Calculated properties

Ca₄Sb₂Te in I-42d by r2SCAN+rVV10 → F_vib(50 K) 24 meV/atom, F_vib(100 K) 19 meV/atom, F_vib(200 K) -5 meV/atom, F_vib(298 K) -40 meV/atom, F_vib(600 K) -191 meV/atom, F_vib(1000 K) -452 meV/atom
BaCdAsF in P4/nmm, n-type conduction by r2SCAN with spin–orbit coupling → 300 K Seebeck coefficient when doped to 1e+18 carriers per cubic centimeter -369 μV K⁻¹, 300 K Seebeck coefficient when doped to 1e+19 carriers per cubic centimeter -183 μV K⁻¹, 300 K Seebeck coefficient when doped to 1e+20 carriers per cubic centimeter -56 μV K⁻¹
RbCd(CO3)F in P-6m2, electrons by HSE06 with spin–orbit coupling → 300 K Seebeck coefficient when doped to 1e+18 carriers per cubic centimeter -387 μV K⁻¹, 300 K Seebeck coefficient when doped to 1e+19 carriers per cubic centimeter -198 μV K⁻¹, 300 K Seebeck coefficient when doped to 1e+20 carriers per cubic centimeter -60 μV K⁻¹
Zn₃Al₂Te₆ in R3 by r2SCAN and r2SCAN+rVV10 → wavenumber of the highest-lying longitudinal polar phonon 324 cm-1